monoclinic Ca₂GeS₄ (No. 4), Se on the S site (site 3 of 4), on 1 of 16 sublattice sites
functional: HISS
calculated max. energy gap near EF: 3.927 eV
calculated highest occupied to lowest unoccupied eigenvalue gap: 3.927 eV

Ti3MoCo2Si3 (Amm2)
functional: SevenNet-l3i5 (machine-learned potential)
remark: without LO-TO splitting
highest Γ-point phonon frequency: 424 1/cm

hexagonal Hf-Rh-Ni-Ga compound Hf₃Rh₂NiGa₃ (No. 189), (101̄0) slab, 12.3 Å thick
functional: DFT-PBEsol
DOS near EF (about ±0.2 eV): 0.636 states/eV per atom

monoclinic WMo₉Ge₆ (tungsten molybdenum germanide) (No. 5), neutral W-on-Ge antisite (next to 9 Mo and 1 W), 32-atom simulation cell, with respect to the elemental phases
functional: DFT-PBEsol
formation enthalpy: 1.3 eV

InGa3Al2P3Sb2As (P1)
functional: DFT-r2SCAN
ρ_calc: 4.498 g/cm³
average nearest-neighbor distance ⟨dNN⟩: 2.450 Å
lattice parameter along the a axis: 7.055 Å
lattice parameter b: 7.060 Å
unit-cell parameter c: 7.877 Å
average distance from In to its 4 nearest neighbors: 2.641 Å

cubic SnMg₄GeO₈ (No. 216)
functional: PBEsol+D3(BJ)
conduction-band effective mass: 0.29 m_e

monoclinic La₂NiPtO₆ (lanthanum nickel platinum oxide) (No. 12), Cu on the Ni site, on 1 of 4 sublattice sites
functional: SOGGA
remark: not the ground state
calculated highest occupied to lowest unoccupied eigenvalue gap: 0.000 eV

orthorhombic SnBa₂TeS₆ (No. 31)
functional: DFT-HSE06
remark: doubtful: the result may have an error that comes from the set-up or the analysis
median ħω of optical transitions: 4.593 eV

trigonal CoSb₂O₆ (No. 162)
functional: DFT-r2SCAN
remark: not the ground state
conduction-band effective mass: 0.29 m_e

trigonal Mg-Pd-Zn compound Mg₆Pd₂Zn (No. 164)
functional: r2SCAN+SOC
DOS near EF (about ±0.4 eV): 0.282 states/eV per atom

hexagonal Ag-Ga-Al compound AgGa₃Al (No. 186), (101̄0) slab, 7.7 Å thick
functional: DFT-r2SCAN
work function: 4.1 eV

CaC2-type BaO₂
functional: DD-r2SCANH
calculated band gap: 5.2 eV

Sn3Si5 (Pm), Er substituting for Sn (site 1 of 3), 1 in 12
functional: DFT-r2SCAN
remark: doubtful
total magnetic moment per cell: 2.881 Bohr magnetons
highest spin magnetic moment among all atomic sites: 2.779 Bohr magnetons

RbKPtTe2 (Imm2), (100) surface, 8.0 Å film
functional: sX-LDA
remark: doubtful: it includes the strain energy of another functional's geometry
specific surface energy: 0.7 J m⁻²

YMn2Ge2 (I4/mmm), neutral Y interstitial, 25-atom cell, from the pure elements
functional: DFT-r2SCAN
formation enthalpy: 4.7 eV

SnGeSi8 (Cm)
functional: PET-MAD-S 1.6 (machine-learned potential)
Hill-averaged shear modulus GH: 48.62 GPa
modulus of elasticity (Hill average): 121.1 GPa
polycrystalline Poisson's ratio ν (Hill average): 0.246
estimated Vickers hardness (empirical correlation): 7.341 GPa
polycrystalline longitudinal sound velocity: 6.724 km/s
isotropic aggregate VS: 3.905 km/s